BN (space group F-43m), Cu on B's site, charge -1, spin 1/2, about Cs symmetry, nucleus: B with 4 N at 1.51 to 1.59 Å, 2.58 Å from the atom with the most spin, mean of 2 alike, the lower in isotropic coupling's size of 2 such
functional: hybrid DFT (HSE06)
remark: in a test radical the isotropic part was over 25% off the all-electron value
isotropic component of the boron-11 hyperfine interaction: -2.94 MHz
¹¹B anisotropic hyperfine constant b (A∥ = a + 2b): 1.00 MHz